LaGaSe3 [C2/m]; r2SCAN+rVV10; lanthanum 5d occupation number per atom: 1.7; lanthanum 4f occupation number per atom: 0.2; barycentre of the filled part of the La 4f band referenced to the valence band edge Ev: -1.44 eV; gallium 4s occupation number per atom: 1.0; barycentre of the filled part of the Ga 4s band referenced to the valence band edge Ev: -7.31 eV; gallium 4p occupation number per atom: 1.7
K₂PdH₂F₈ [P2₁/c]; r2SCAN; average Bader volume of K: 19.1 Å^3; average Bader volume of Pd: 10.3 Å^3; average Bader volume of H: 1.1 Å^3; average Bader volume of F: 16.1 Å^3